[DFT (r2SCAN)] monoclinic Cu₂ZnSiSe₂S₂ [C2]: maximum electromechanical coupling coefficient k_t² = 0.0 %, maximum longitudinal piezoelectric strain coefficient = 0.7 pC/N, largest e33 over all crystal orientations = 0.06 C m⁻², maximum effective transverse piezoelectric coefficient e31,f = 0.08 C m⁻², maximum longitudinal piezoelectric voltage coefficient = 8.1 mV m/N, max. harvester FoM e31,f²/ε = 0.1 GPa
[DFT (r2SCAN)] tetragonal Na₂HgGeO₄ [I4̄]: maximum electromechanical coupling coefficient k_t² = 8.4 %, maximum longitudinal piezoelectric strain coefficient = 16.6 pC/N, largest e33 over all crystal orientations = 0.89 C m⁻², maximum effective transverse piezoelectric coefficient e31,f = 0.94 C m⁻², maximum longitudinal piezoelectric voltage coefficient = 163.4 mV m/N, max. harvester FoM e31,f²/ε = 10.2 GPa